{"compound": "Ag8Zn4In", "space_group": "C2/m", "method": "r2SCAN", "ε_2 at 3 eV excluding the intraband (Drude) term": 6.4, "ε_2 at 5 eV excluding the intraband (Drude) term": 3.2}
{"compound": "niobium vanadium oxide (Nb9VO25)", "space_group": "I-4, tetragonal", "method": "r2SCAN", "ρ_calc [g cm⁻³]": 4.49}
{"compound": "BaMg6Al3", "space_group": "P21/c", "method": "r2SCAN", "D(E_F) [per eV per atom]": 0.44}
{"compound": "Pd-Cu-Au compound Pd6Cu2Au", "space_group": "Fmmm, orthorhombic", "method": "r2SCAN", "DOS at E_F with SOC [per eV per atom]": 0.92}
{"compound": "zirconium cobalt ruthenium boride (Zr2CoRu5B2)", "space_group": "P4/mbm, tetragonal", "method": "r2SCAN", "electric field gradient V_zz at Zr [×10²¹ V/m²]": 4.89, "quadrupole asymmetry parameter for zirconium": 0.89, "unsigned quadrupole coupling constant (QCC) of Zr [MHz]": 20.8, "highest NQR transition frequency for Zr [MHz]": 5.61, "electric field gradient V_zz at Co [×10²¹ V/m²]": 2.08, "quadrupole asymmetry parameter for cobalt": 0.00}
{"compound": "mercury palladium chloride (HgPdCl6)", "space_group": "P-31c, trigonal", "method": "r2SCAN+rVV10", "V/N [Å3/atom]": 25}
{"compound": "Ca2Au3Zn4In", "space_group": "P-4m2", "method": "r2SCAN", "volume-specific absorption cross-section σ_abs/V of a small sphere in H₂O (400–700 nm) [μm²/μm³]": 25, "volume-specific absorption cross-section σ_abs/V of a small sphere in H₂O (700–1350 nm) [μm²/μm³]": 3.4}
{"compound": "Ba2Y2Zn8O13", "space_group": "Cm", "method": "r2SCAN", "distance to the convex hull [meV per atom]": 45, "E_coh [eV per atom]": 4.68, "ρ_calc [g cm⁻³]": 5.53}